Calculated properties

According to TASK on r2SCAN+rVV10 geometries, a shorted capacitor of polar (Pca21) Hf0.5Zr0.5O2 (001) between Ti-ended TiN(111) electrodes (8 cation planes thick, ordered alloy, at -1% biaxial strain, rock-salt TiN strained to fit the film, abrupt single-domain model, polarization counted from cubic fluorite) (remark: not checked against measurements) has an E_z in the film (+z along the out-of-plane polarization) of -0.1 MV/cm. At the TASK on r2SCAN+rVV10 geometries level, a short-circuited Mo(110)/Hf0.5Zr0.5O2(001)/Mo(110) capacitor with a polar Pca2_1 film (8 cation planes thick, ordered alloy, bcc Mo strained to fit the film, abrupt single-domain model, polarization counted from cubic fluorite, with 1/2 O added and 1/2 H added for each outermost cation at its top interface, polarized away from the top interface) (remark: not checked against measurements) shows an E_z in the film (+z along the out-of-plane polarization) of -1.8 MV/cm. According to PBEsol on r2SCAN+rVV10 geometries, a short-circuited Pt(111)/Hf0.5Zr0.5O2(111)/Pt(111) capacitor with the film in the ferroelectric Pca2_1 phase (6 cation planes thick, ordered alloy, fcc Pt strained to fit the film, abrupt single-domain model, polarization counted from cubic fluorite, with 1/2 O removed and 1/2 N added for each outermost cation at its top interface, polarized toward the top interface) (remark: not checked against measurements; an electrode reconstructed) has an E_z in the film (+z along the out-of-plane polarization) of -1.2 MV/cm. According to RPBE on r2SCAN+rVV10 geometries, a short-circuited Ru(0001)/Hf0.5Zr0.5O2(111)/Ru(0001) capacitor with a polar Pca2_1 film (6 cation planes thick, ordered alloy, hcp Ru strained to fit the film, abrupt single-domain model, polarization relative to cubic fluorite, Mo replacing the metal in the top electrode's first plane, P pointing away from the top interface) (remark: not checked against measurements) has an E_z in the film (+z along the out-of-plane polarization) of 5.5 MV/cm.